Simulation summary

| crystal | space group | theory | DOS within ~0.2 eV of EF [states/eV per atom] |
|---|---|---|---|
| Al3 Co1 Cu2 Li1 Sc1 Ti1 | Pm, monoclinic | BEEF-vdW | 0.694 |